DFT results

DFT-r2SCAN gives ZrMnSb2 (C2/m) an electronic density of states N(EF) with SO coupling of 0.39 per eV per atom.
DFT-r2SCAN predicts that BiSc8S4 (I4/m) has an electronic density of states N(EF) with SO coupling of 0.50 per eV per atom.
DFT-r2SCAN predicts that Ba5Ag2Au (C2/c) has an electronic density of states N(EF) with SO coupling of 0.87 per eV per atom.
DFT-r2SCAN predicts that W2Fe5SiB2 (P4/mbm) has an electronic density of states N(EF) with SO coupling of 0.58 per eV per atom and an E_coh with spin-orbit coupling of 5.68 eV/atom.
DFT-r2SCAN predicts that Y2CTe (R-3m) has an electronic density of states N(EF) with SO coupling of 0.08 per eV per atom.
DFT-r2SCAN predicts that Pd4Au5Ga (C2/m) has an electronic density of states N(EF) with SO coupling of 0.29 per eV per atom.
DFT-r2SCAN predicts that Rh3Ir (I4/mmm) has an electronic density of states N(EF) with SO coupling of 1.12 per eV per atom and an E_coh with spin-orbit coupling of 5.57 eV/atom.
DFT-r2SCAN predicts that FeIr4Al5 (P4/mmm) has an electronic density of states N(EF) with SO coupling of 0.15 per eV per atom and an E_coh with spin-orbit coupling of 5.68 eV/atom.